DFT results

A neutral vacant gallium site (5-fold site) in tetragonal LaRhNiGa2 [P4/nmm] (30-atom cell, μi = μi(pure element)) was studied in DFT-r2SCAN, where its E_form equals 2.81 eV.

Within PET-MAD-S 1.6 (machine-learned potential), a neutral Ti-on-Ru antisite (site 2 of 2) in Ti8Ru3Pd [P4/mmm] (48-atom cell, from the pure elements) is found to have an E_form of 2.26 eV.

Within MACE-MPA-0 (machine-learned potential), a neutral silver-on-sulfur antisite defect in cubic AgS2 [Pa-3] (24-atom cell, S-rich growth conditions) is found to have an E_form of 0.84 eV.

A neutral phosphorus-on-hafnium antisite defect in cubic ordered Hf0.25Zr0.75P [Pm-3m] (32-atom cell, μi = μi(pure element)) was studied in DFT-r2SCAN (remark: doubtful), where its E_form equals 4.46 eV.

Within MACE-MPA-0 (machine-learned potential), a neutral vacant calcium site in tetragonal Ca2Ni4InSb3 [P-4m2] (30-atom cell, μi = μi(pure element)) is found to have an E_form of 2.96 eV.

A neutral vacant carbon site in tetragonal RbCuC2 [P4_2/mmc] (32-atom cell, μi = μi(pure element)) was studied in AM05 (remark: doubtful: it includes the strain energy of another functional's geometry), where its E_form equals 3.59 eV.

Within DFT-r2SCAN, a neutral vacant selenium site (site 1 of 2) in monoclinic ordered CdS0.25Se0.75 [C2/m] (32-atom cell, μi = μi(pure element)) is found to have an E_form of 2.31 eV.

Within DFT-PBEsol, a neutral Sc interstitial in Mg2Sc3Hf [P4/mmm] (24-atom cell, from the pure elements) (remark: doubtful) is found to have an E_form of 3.12 eV.

Within DFT-r2SCAN, a neutral yttrium-on-scandium antisite defect (site 3 of 5) in monoclinic YSc5InN7 [Cm] (28-atom cell, μi = μi(pure element)) is found to have an E_form of 0.69 eV.

A neutral copper-on-aluminum antisite defect (next to 2 Al, 4 Cu and 6 Ta) in monoclinic Ta3WCu4Al4 [Cm] (36-atom cell, μi = μi(pure element)) was studied in DFT (LDA) (remark: doubtful: it includes the strain energy of another functional's geometry), where its E_form equals 1.12 eV.

Within r2SCAN+D3(BJ)-ATM, a neutral H interstitial in Ga3Al5P2As6 [R3m] (48-atom cell, from the pure elements) is found to have an E_form of 1.80 eV.

A neutral palladium-on-copper antisite defect in orthorhombic PdCuSn4 [Fmmm] (24-atom cell, μi = μi(pure element)) was studied in BEEF-vdW (remark: doubtful: it includes the strain energy of another functional's geometry), where its E_form equals -1.09 eV.

A neutral gold-on-zirconium antisite defect in tetragonal Zr4AuGa [P4/mcc] (24-atom cell, μi = μi(pure element)) was studied in DFT (LDA) (remark: doubtful: it includes the strain energy of another functional's geometry), where its E_form equals 0.13 eV.

A neutral zinc-on-silver antisite defect (site 3 of 5) in tetragonal Ag12Zn3Ga [P4/mmm] (32-atom cell, μi = μi(pure element)) was studied in optPBE-vdW (remark: doubtful: it includes the strain energy of another functional's geometry), where its E_form equals -0.07 eV.

Within DFT-PBEsol, a neutral vacant tantalum site (next to 4 Ru and 4 Ta) in cubic Ta3Ru [Fm-3m] (32-atom cell, Ru-rich growth conditions) is found to have an E_form of 3.80 eV.

Within DFT-PBEsol, a neutral vacant oxygen site (next to 3 Fe and 1 Mn) in cubic MnZnFe4O8 [F-43m] (28-atom cell, μi = μi(pure element)) is found to have an E_form of 3.47 eV.